compound & symmetry & system & theory & remark & result \\
\hline
diamond cubic Si & Fd-3m & Zn on Si's site next to interstitial C, net spin 1 μB at charge +1 and 0 μB at charge 0 & HISS & it has rearranged away from the named sites; the same atoms are lower as another defect; such values missed their lab check & relaxation energy (charge +1, from the geometry of charge 0) 0.29 eV; Huang Rhys factor (charge +1, from the geometry of charge 0) 24; effective phonon energy (charge +1, along the +1/0 configuration coordinate) 12 meV; relaxation energy (charge 0, from the geometry of charge +1) 0.32 eV; Huang Rhys factor (charge 0, from the geometry of charge +1) 27; effective phonon energy (charge 0, along the +1/0 configuration coordinate) 12 meV \\
monoclinic HfO2 & P21/c & Si on Hf's site next to W on Hf's site, net spin 1 μB at charge +1 and 2 μB at charge 0, in a metastable form at charge 0 & DD-r2SCAN & such values missed their lab check & relaxation energy (charge +1, from the geometry of charge 0) 1.01 eV; Huang Rhys factor (charge +1, from the geometry of charge 0) 20; effective phonon energy (charge +1, along the +1/0 configuration coordinate) 45 meV; relaxation energy (charge 0, from the geometry of charge +1) 1.05 eV; Huang Rhys factor (charge 0, from the geometry of charge +1) 21; effective phonon energy (charge 0, along the +1/0 configuration coordinate) 43 meV \\
beta-silicon nitride & P6_3/m & C_Si defect, total magnetization (μB): 1 for q = +1, 0 for q = 0 & hybrid DFT (HSE06) & from an extrapolated curve; such values missed their lab check & relaxation energy (charge +1, from the geometry of charge 0) 1.25 eV \\
4H-silicon carbide & - & Al_C defect, C_k site, net magnetic moment 1 μB when the charge is +4 and 2 μB when it is +3 & DD-r2SCAN & it has rearranged away from the named sites; the spin is unsure; such values missed their lab check & relaxation energy (charge +4, from the geometry of charge +3) 0.84 eV; relaxation energy (charge +3, from the geometry of charge +4) 1.05 eV \\
α-quartz SiO2 & P3221 & Al on Si's site next to C on Si's site, net spin 2 μB at charge +1 and 1 μB at charge 0 & DFT (r2SCAN) & from an extrapolated curve; such values missed their lab check & relaxation energy (charge +1, from the geometry of charge 0) 0.54 eV; Huang Rhys factor (charge +1, from the geometry of charge 0) 9.5 \\
monoclinic gallium oxide & - & Na_Ga defect, Ga sublattice position coordinated by 6 O atoms, mean separation 2.00 Å, total spin magnetization 0 μB (charge state 0), 1 μB (charge state -1) & DD-r2SCAN & a lower electronic state was found; such values missed their lab check & relaxation energy (charge 0, from the geometry of charge -1) 2.67 eV \\